Simulation summary

CsRbGeOS2 (space group C2/m) by r2SCAN+rVV10 -> Cs 5p PDOS per atom integrated over occupied states 6.0, centre of gravity of the occupied Cs 5p states with respect to the top of the valence band -7.15 eV, Rb 4p PDOS per atom integrated over occupied states 6.0, centre of gravity of the occupied Rb 4p states with respect to the top of the valence band -9.95 eV, Ge 4s PDOS per atom integrated over occupied states 0.9, centre of gravity of the occupied Ge 4s states with respect to the top of the valence band -8.52 eV
Sc8AgGa2 (space group C2/m) by DFT-r2SCAN -> Sc 3d PDOS per atom integrated over occupied states 1.8, occupied Sc 3d band centre relative to E_F -1.12 eV, Ag 4d PDOS per atom integrated over occupied states 9.7, occupied Ag 4d band centre relative to E_F -5.51 eV, Ga 4s PDOS per atom integrated over occupied states 1.3, occupied Ga 4s band centre relative to E_F -6.61 eV
Y10Sn3As3 (space group P-62m) by DFT-r2SCAN -> Y 4d PDOS per atom integrated over occupied states 2.1, occupied Y 4d band centre relative to E_F -1.97 eV, Sn 5s PDOS per atom integrated over occupied states 1.3, occupied Sn 5s band centre relative to E_F -7.82 eV, Sn 5p PDOS per atom integrated over occupied states 3.2, occupied Sn 5p band centre relative to E_F -2.31 eV
C22H30NiS4 (space group P-1, No. 2) by r2SCAN+rVV10 -> Ni 3d PDOS per atom integrated over occupied states 8.8, centre of gravity of the occupied Ni 3d states with respect to the top of the valence band -1.59 eV, C 2p PDOS per atom integrated over occupied states 3.2, H 1s PDOS per atom integrated over occupied states 0.7, centre of gravity of the occupied H 1s states with respect to the top of the valence band -6.35 eV, S 3p PDOS per atom integrated over occupied states 4.3
Pt2RhGe (space group P4/mmm, No. 123) by DFT-r2SCAN -> Pt 5d PDOS per atom integrated over occupied states 8.9, occupied Pt 5d band centre relative to E_F -3.83 eV, Rh 4d PDOS per atom integrated over occupied states 8.3, occupied Rh 4d band centre relative to E_F -2.64 eV, Ge 4s PDOS per atom integrated over occupied states 1.5, occupied Ge 4s band centre relative to E_F -9.05 eV
La4Ni3Pt (space group Pmm2, No. 25) by DFT-r2SCAN -> Pt 5d PDOS per atom integrated over occupied states 8.9, occupied Pt 5d band centre relative to E_F -3.64 eV
NaTl2In3I6 (space group C2/m, No. 12) by r2SCAN+rVV10 -> I 5p PDOS per atom integrated over occupied states 5.3, centre of gravity of the occupied I 5p states with respect to the top of the valence band -2.06 eV
ZrAuSb2 (space group Amm2, No. 38) by DFT-r2SCAN -> Sb 5p PDOS per atom integrated over occupied states 3.5, occupied Sb 5p band centre relative to E_F -3.15 eV